{"formula": "GeSi5", "sg": "Imm2", "xc": "hybrid DFT (HSE06)", "calculated E_g [eV]": 1.1}
{"formula": "orthorhombic Ga2Al2As3Sb", "sg": "Cmm2", "case": "+3% uniaxial strain along [010]", "xc": "hybrid DFT (HSE06)", "calculated E_g [eV]": 1.0}
{"formula": "tetragonal LaScOs", "sg": "P4/nmm", "xc": "HSE12", "calculated E_g [eV]": 0.0}
{"formula": "trigonal TlPbGaF6", "sg": "P3", "xc": "r2SCANh", "calculated E_g [eV]": 5.5}
{"formula": "cubic Ni2CoGa", "sg": "F-43m", "xc": "DFT (LDA)", "calculated E_g [eV]": 0.0}
{"formula": "TaNbAsP", "sg": "Pmm2", "xc": "DFT-PBEsol", "calculated E_g [eV]": 0.0}
{"formula": "trigonal TiWSi2C4", "sg": "P3m1", "xc": "hybrid DFT (HSE06)", "calculated E_g [eV]": 0.0}
{"formula": "GaScIn2N4", "sg": "Cmmm", "xc": "hybrid DFT (HSE06)", "calculated E_g [eV]": 2.0}
{"formula": "cubic Au7Ge", "sg": "Fm-3m", "xc": "DFT (LDA)", "calculated E_g [eV]": 0.0}
{"formula": "rhombohedral SrZn2Ga", "sg": "R-3m", "xc": "hybrid DFT (HSE06)", "calculated E_g [eV]": 0.0}
{"formula": "cubic Ti6Al2C", "sg": "Fm-3m", "xc": "WC", "calculated E_g [eV]": 0.0}
{"formula": "monoclinic ordered LaAl0.25Ga0.75", "sg": "Cm", "case": "+1% biaxial strain in the (001) plane", "xc": "hybrid DFT (HSE06)", "calculated E_g [eV]": 0.0}